First-principles data

| formula | symmetry | method | remark | net magnetization [Bohr magnetons per atom] |
|---|---|---|---|---|
| SrCuScSe<sub>3</sub> | No. 63 | HSE06 | - | 0.0 |
| CsTiVF<sub>6</sub> | No. 74 | r²SCAN | - | 0.4 |
| NaCdAs | P63/mmc | r2SCAN+rVV10 | - | 0.0 |
| Cs<sub>2</sub>NaLaP<sub>2</sub> | No. 72 | r²SCAN | - | 0.0 |
| sodium yttrium fluoride (NaYF<sub>4</sub>) | No. 141 | r²SCAN | - | 0.0 |
| IrVO<sub>4</sub> | No. 9 | r2SCAN+rVV10 | - | 0.0 |
| BaWO4 | P4/nbm | HSE06 | - | 0.0 |
| LaSe2 | P21/c | r2SCAN+rVV10 | - | 0.0 |
| MnPd<sub>2</sub>F<sub>6</sub> | No. 136 | HSE06 | - | 0.1 |
| Rb<sub>2</sub>GeBr<sub>6</sub> | No. 225 | r²SCAN | - | 0.0 |
| MnVF<sub>5</sub> | No. 15 | r²SCAN | - | 0.0 |
| CeYCo<sub>6</sub>B<sub>4</sub> | No. 191 | r²SCAN | - | 0.1 |
| Cs<sub>2</sub>NaHoI<sub>6</sub> | No. 87 | r2SCAN+rVV10 | 4f moments left out | 0.0 |
| Pd<sub>15</sub>Tl<sub>4</sub>Pb | No. 123 | r²SCAN | - | 0.0 |
| Ra<sub>2</sub>AgO<sub>3</sub> | No. 131 | r²SCAN | - | 0.0 |
| YPd<sub>2</sub>Al | No. 194 | r²SCAN | - | 0.0 |
| GdScMg6 | Fm-3m | r²SCAN | - | 1.0 |
| SnOsS | No. 14 | r2SCAN+rVV10 | - | 0.0 |
| RbLuTe<sub>2</sub> | No. 166 | PBE | - | 0.0 |
| vacancy-ordered double perovskite cesium hexaiodotellurate | - | PBE | - | 0.0 |
| chalcopyrite Ga<sub>0.5</sub>Al<sub>0.5</sub>As | - | r2SCANh | - | 0.0 |
| K<sub>2</sub>NiCl<sub>2</sub>F<sub>2</sub> | No. 139 | r²SCAN | - | 0.0 |
| NaBi(IO<sub>3</sub>)<sub>4</sub> | No. 1 | PBE | - | 0.0 |
| Rb<sub>3</sub>AlC<sub>8</sub>Cl<sub>6</sub> | No. 1 | r2SCAN+rVV10 | - | 0.0 |
| Gd<sub>5</sub>TiCo<sub>2</sub> | No. 140 | PBE | - | 3.1 |
| LiCdP<sub>7</sub> | No. 150 | r²SCAN | - | 0.0 |
| Rb<sub>2</sub>AgFeCl<sub>6</sub> | No. 166 | r2SCAN+U+rVV10 | - | 0.0 |
| Si<sub>4</sub>BiAs<sub>3</sub> | No. 164 | r2SCAN+rVV10 | - | 0.0 |
| HfZrI6 | Pmm2 | r2SCAN+rVV10 | - | 0.0 |
| Li2NiH6 | Fm-3m | r²SCAN | - | 0.0 |
| cobalt monosulfide (CoS) | No. 164 | r2SCAN+rVV10 | - | 0.0 |
| BaCu<sub>2</sub>P<sub>2</sub> | No. 139 | r²SCAN | - | 0.0 |